1. clean W(110) compared with amorphous SiO2 with an OH density of 4.1 nm⁻², initial uptake of tricarbonyl(trimethylenemethane)ruthenium with no inhibitor, precursor supplied at 10 Pa: transition-state theory on rev-vdW-DF2//r2SCAN+rVV10 (no better than guessing on published processes) (remark: this method missed its lab check on sticking probabilities; first steps on ideal surfaces, not a film's selectivity; one patch of a glass that a learned potential made; the reference surface relaxed to a lower form; the slab has a lower form; this approach missed its lab check on selectivity; uptake on W(110) may be too high) log10(R_W(110)/R_SiO2) for uptake at 150 °C 8.7